Task: estimate the HSE06@PBE result for BaCaHf2O6 (I-42m) (at 3 GPa).
Answer: calculated E_gap 5.99 eV